Computed values

W$_{3}$V$_{2}$Ta in Cmmm by PET-OMat-S (machine-learned potential) -> formation energy -0.05 eV/atom